wurtzite AlN [P63mc], Sb on N's site, charge +2, spin 1, about Cs symmetry, nucleus: Al with 3 N at 1.83 to 1.86 Å and 1 Sb at 2.48 Å, 2.48 Å from the atom with the most spin, mean of 2 alike
functional: HSE
remark: the isotropic part lacks core polarization
a_iso(²⁷Al): 0.76 MHz
axial part b of the aluminum-27 hyperfine interaction (A∥ = A_iso + 2b): 5.85 MHz